DFT results

As$_{2}$Ga$_{2}$InP(100) (Imm2), 6.1 Å slab by HSE06@PBE -> electron affinity χ 4.52 eV
beta-silicon nitride(0001), 7.3 Å slab by r2SCAN+D3(BJ) -> electron affinity χ 3.71 eV; vs observed: Si3N4 (amorphous): electron affinity = 2.1 eV